Computed values

r2SCAN+U run on Magnéli phase V7O13 finished: saturation magnetisation μ_0M_s = 0.52 T, spin polarization P at the Fermi energy = 100 %
DFT (r2SCAN) run on Zr5Bi3S (P63/mcm) finished: elastic stiffness constant C11 = 193 GPa, elastic stiffness constant C12 = 86.5 GPa, elastic stiffness constant C13 = 72.6 GPa, elastic stiffness constant C33 = 153 GPa, elastic stiffness constant C44 = 46.1 GPa
r2SCAN+U+rVV10 shifted to the HSE06 gap run on MnB2I8 (C2/m) finished: long-wavelength limit of the optical refractive index n∞ = 2.09, high-frequency dielectric constant ε∞ = 4.38, optical constant n at 589 nm = 2.18, long-wavelength birefringence = 0.094, optical anisotropy Δn (589 nm) = 0.119, reciprocal dispersive power = 18
r2SCAN+rVV10 run on LiHgI3 (Cmc2_1) finished: hull distance = 4 meV per atom, E_coh per atom = 2.09 eV atom⁻¹, volumetric mass density = 5.63 g/cm³, heat of formation with spin-orbit effects included = -0.735 eV atom⁻¹
DFT (r2SCAN) run on LaAgBiO (P4/nmm) finished: bismuth 6s occupation number per atom = 1.8, occupied Bi 6s band centre relative to EF = -10.88 eV, bismuth 6p occupation number per atom = 3.8, occupied Bi 6p band centre relative to EF = -2.08 eV, oxygen 2p occupation number per atom = 4.7, occupied O 2p band centre relative to EF = -4.43 eV
DFT (r2SCAN) run on Ti2Ir3Zn (P4/mmm) finished: absolute value of the nuclear quadrupole coupling constant of zinc = 2.77 MHz, highest Zn NQR frequency = 0.830 MHz
r2SCAN+rVV10 run on Mg4In3Bi4 (Immm) finished: nearest-neighbour bond length d(Mg–Bi) = 2.97 Å, nearest-neighbour bond length d(In–Bi) = 3.14 Å, nearest-neighbour bond length d(Mg–In) = 3.31 Å
hybrid DFT (HSE06) run on RuTeSe (P2_1/c) finished: calculated minimum direct energy gap = 1.76 eV, calculated fundamental gap including spin–orbit effects = 1.24 eV, calculated minimum direct band gap with spin-orbit coupling = 1.76 eV
DFT (r2SCAN) run on Ca2LaPt2 (P2_1/m) finished: unscreened plasma energy of the conduction electrons = 2.48 eV, minimum Drude plasma frequency over polarization directions = 2.16 eV, first (lowest) plasmon energy = 10.16 eV, −ε1/ε2 at 633 nm = 0.28, total solar absorptance of an opaque surface = 48 %, visible light transmission (VLT) through a 10 nm film = 42 %
r2SCAN shifted to the HSE06 gap run on FrPaB2O6 (Pmn2_1) finished: refractive index n along [100] at λ = 589 nm = 1.70, n (E ∥ b, λ = 589 nm) = 1.72, n (E ∥ c, λ = 589 nm) = 1.73
DFT (r2SCAN) run on BaAg2Sn2 (I4/mmm) finished: partial DOS of Ba 5d states at EF per eV and Ba atom = 0.38, partial DOS of Ag 4d states at EF per eV and Ag atom = 0.064, partial DOS of Sn 5s states at EF per eV and Sn atom = 0.042, partial DOS of Sn 5p states at EF per eV and Sn atom = 0.51
DFT (r2SCAN) run on ScPtSi3 (P2/m) finished: absorptive part of the interband relative permittivity at 0.5 eV = 43, absorptive part of the interband relative permittivity at 0.75 eV = 37, absorptive part of the interband relative permittivity at 1 eV = 29, absorptive part of the interband relative permittivity at 1.25 eV = 21, absorptive part of the interband relative permittivity at 1.5 eV = 18, absorptive part of the interband relative permittivity at 2 eV = 18